Computed values

Within VASP (PBEsol with hybrid band edges), as-grown Si:Ga (Ga concentration 10^20.2 cm⁻³, growth at 650 °C) is found to have a log₁₀ of the hole density in cm⁻³ of 20.17 and a solute supersaturation Δμ of 0.557 eV.
SnS, doped with 10^18.7 cm⁻³ Na, grown at 370 °C with anion share 1 and 10^0 bar of hydrogen, annealed at 250 °C was studied in VASP (PBEsol with hybrid band edges) (remark: hydrogen from H2 or its compound with the anion, whichever gives it the lower chemical potential), where its log₁₀ of the hole density in cm⁻³ equals 18.87, its acceptor depth equals 0.00140 eV, its log10 of the solid solubility limit in atoms/cm³ equals 19.92 and its solute supersaturation Δμ equals -0.319 eV.
Within VASP (PBEsol), GaSb with 20% GaAs, doped with 10^19 cm⁻³ Zn, grown at 650 °C with anion share 0.3 is found to have a log₁₀ of the hole density in cm⁻³ of 19.23, an acceptor depth of 0.0126 eV, a log₁₀ of the concentration of compensating charges in cm⁻³ of 13.87, a log10 of the solid solubility limit in atoms/cm³ of 20.57 and a solute supersaturation Δμ of -0.654 eV.
Within our DFT code (r2SCAN), GaSe, doped with 10^18.35 cm⁻³ P, grown at 900 °C with anion share 1 is found to have a log₁₀ of the hole density in cm⁻³ of 17.21, a log₁₀ of the concentration of compensating charges in cm⁻³ of 14.53, a log10 of the solid solubility limit in atoms/cm³ of 18.24 and a solute supersaturation Δμ of 0.0416 eV.